crystal  symmetry  case  functional  distance between N and its nearest neighbor Be in the +1 charge state [Å]  nitrogen displacement from the lattice site in the +1 charge state [Å]
wurtzite beryllium monoxide  #186  N_O  r2SCAN  1.70  0.18